Calculated properties

Formula & Symmetry & Case & Functional & Vacuum work function [eV] \\
\hline
rhombohedral Ti2FeCo3GaGe(11-20) & R3m, rhombohedral & - & r2SCAN & 4.43 \\
tetragonal Pt4Al(101) & I4/m, tetragonal & - & r2SCAN & 5.00 \\
TaNb & P4/nmm & (113) surface & r2SCAN & 3.78 \\
Fe2Pd7 & P-31m & (2-1-11) surface & r2SCAN & 4.91 \\
rhombohedral Mn3FeCo4Sb2(10-14) & R-3m, rhombohedral & - & r2SCAN & 3.82 \\
rhombohedral ZrTa2C2(01-15) & R-3m, rhombohedral & - & r2SCAN & 4.08 \\
C15b ZrCu5(100) & - & - & r2SCAN & 4.62 \\
ThNiCu2 & R-3m & (10-11) surface, no spin & r2SCAN & 2.98 \\
hexagonal Cu3Sn(11-20) & P6_3/mmc, hexagonal & - & r²SCAN+rVV10 & 4.65 \\
NbPt5Si & P4/mmm & (112) surface & r²SCAN+rVV10 & 5.30 \\
Y4RhSe3 & Cmcm & (110) surface & r2SCAN & 3.85 \\
Zr8Ru2N5 & P-3m1 & (10-10) surface & r2SCAN & 3.45 \\
Nb4N5 & I4/m & (130) surface & r2SCAN & 3.33 \\
tetragonal Rh2Pd6ZnIn7(112) & P4/mmm, tetragonal & - & r²SCAN+rVV10 & 4.62 \\
rhombohedral Y2Ru3Ir(02-21) & R-3m, rhombohedral & - & r2SCAN & 3.71 \\
hexagonal LaIr2Al9(20-21) & P6/mmm, hexagonal & - & r2SCAN & 4.30 \\
orthorhombic Ho5Pt4(100) & Pnma, orthorhombic & - & r2SCAN & 3.08 \\
cubic Hf2TaOs(310) & Fm-3m, cubic & - & r2SCAN & 3.36 \\
TaNb2O6 & P-421m & (100) surface & r2SCAN & 4.19 \\
orthorhombic TiCuAg2(201) & Pmmn, orthorhombic & - & r2SCAN & 4.38 \\
tetragonal Fe3RuPd12(221) & P4/mmm, tetragonal & - & r2SCAN & 4.94 \\
tetragonal dimolybdenum boride(001) & - & - & r2SCAN & 4.97 \\
HfNi & Pnma & (210) surface, no spin & r2SCAN & 4.04 \\
rhombohedral TiTaC2(10-14) & R-3m, rhombohedral & - & r2SCAN & 3.75 \\